DFT results

a free-standing TiO2(101) thin film (rutile, P42/mnm, 10 cation layers) (bare) was studied in r2SCAN+rVV10 (remark: not checked against measurements), where its mean cation Bader charge in cation layer 1 (counted from the surface, mean of both faces) equals 2.29 e, its mean cation Bader charge in cation layer 2 (counted from the surface, mean of both faces) equals 2.35 e, its mean cation Bader charge in cation layer 3 (counted from the surface, mean of both faces) equals 2.36 e, its mean cation Bader charge in cation layer 4 (counted from the surface, mean of both faces) equals 2.37 e and its mean cation Bader charge in cation layer 5 (counted from the surface, mean of both faces) equals 2.37 e.

Within r2SCAN+rVV10, a slab model of the monoclinic ZrO2 (-101) surface (P21/c, free-standing, 7 cation layers) (bare) (remark: not checked against measurements) is found to have a mean cation Bader charge in cation layer 1 (counted from the surface, mean of both faces) of 2.59 e, a mean cation Bader charge in cation layer 2 (counted from the surface, mean of both faces) of 2.66 e, a mean cation Bader charge in cation layer 3 (counted from the surface, mean of both faces) of 2.67 e and a mean cation Bader charge in cation layer 4 (counted from the surface, mean of both faces) of 2.68 e.

Within r2SCAN+rVV10, a slab model of the monoclinic HfO2 (010) surface (P21/c, free-standing, 7 cation layers) (bare) (remark: not checked against measurements) is found to have a mean cation Bader charge in cation layer 1 (counted from the surface, mean of both faces) of 2.61 e, a mean cation Bader charge in cation layer 2 (counted from the surface, mean of both faces) of 2.64 e, a mean cation Bader charge in cation layer 3 (counted from the surface, mean of both faces) of 2.65 e and a mean cation Bader charge in cation layer 4 (counted from the surface, mean of both faces) of 2.65 e.

a free-standing (001) film of 10 cation layers cut from rutile (P42/mnm) SnO2 (bare) was studied in r2SCAN+rVV10 (remark: not checked against measurements), where its mean cation Bader charge in cation layer 1 (counted from the surface, mean of both faces) equals 2.35 e, its mean cation Bader charge in cation layer 2 (counted from the surface, mean of both faces) equals 2.58 e, its mean cation Bader charge in cation layer 3 (counted from the surface, mean of both faces) equals 2.60 e, its mean cation Bader charge in cation layer 4 (counted from the surface, mean of both faces) equals 2.60 e and its mean cation Bader charge in cation layer 5 (counted from the surface, mean of both faces) equals 2.60 e.

Within r2SCAN+rVV10, a free-standing (011) film of 8 cation layers cut from monoclinic (P21/c) Hf0.5Zr0.5O2 (Hf and Zr in alternate planes, with 3 H2O taken up on each face per 38 Å² cell) (remark: not checked against measurements; sensitive to the arrangement of H) is found to have a mean cation Bader charge in cation layer 1 (counted from the face with the higher vacuum level) of 2.69 e, a mean cation Bader charge in cation layer 2 (counted from the face with the higher vacuum level) of 2.66 e, a mean cation Bader charge in cation layer 3 (counted from the face with the higher vacuum level) of 2.66 e, a mean cation Bader charge in cation layer 4 (counted from the face with the higher vacuum level) of 2.66 e, a mean cation Bader charge in cation layer 5 (counted from the face with the higher vacuum level) of 2.66 e and a mean cation Bader charge in cation layer 6 (counted from the face with the higher vacuum level) of 2.66 e.

Within r2SCAN+rVV10, a (001)-oriented freestanding β-Ga2O3 (C2/m) film 6 cation layers thick (indexed on a 12.2 × 3.0 × 5.8 Å cell, 2×1 cell, with 2 HCl taken up on each face per 37 Å² cell) (remark: not checked against measurements) is found to have a mean cation Bader charge in cation layer 1 (counted from the surface, mean of both faces) of 1.92 e, a mean cation Bader charge in cation layer 2 (counted from the surface, mean of both faces) of 1.96 e and a mean cation Bader charge in cation layer 3 (counted from the surface, mean of both faces) of 1.96 e.

Within r2SCAN+rVV10, an unsupported (0001) nanosheet of 6 cation layers taken from the wurtzite polymorph of ZnO (P6_3mc) (2×2 cell, with 2 × (Cl⁻ added on the positive face and H⁺ added on the negative face) per 36 Å² cell) (remark: not checked against measurements) is found to have a mean cation Bader charge in cation layer 1 (counted from the polarization's positive face) of 1.26 e, a mean cation Bader charge in cation layer 2 (counted from the polarization's positive face) of 1.27 e, a mean cation Bader charge in cation layer 3 (counted from the polarization's positive face) of 1.27 e, a mean cation Bader charge in cation layer 4 (counted from the polarization's positive face) of 1.27 e, a mean cation Bader charge in cation layer 5 (counted from the polarization's positive face) of 1.27 e and a mean cation Bader charge in cation layer 6 (counted from the polarization's positive face) of 1.27 e.

Within r2SCAN+rVV10, a (210) slab in vacuum with 11 cation layers cleaved from bulk rock-salt MgO (space group Fm-3m) (bare) (remark: not checked against measurements) is found to have a mean cation Bader charge in cation layer 1 (counted from the surface, mean of both faces) of 1.67 e, a mean cation Bader charge in cation layer 2 (counted from the surface, mean of both faces) of 1.66 e, a mean cation Bader charge in cation layer 3 (counted from the surface, mean of both faces) of 1.67 e, a mean cation Bader charge in cation layer 4 (counted from the surface, mean of both faces) of 1.67 e, a mean cation Bader charge in cation layer 5 (counted from the surface, mean of both faces) of 1.67 e and a mean cation Bader charge in cation layer 6 (counted from the surface, mean of both faces) of 1.67 e.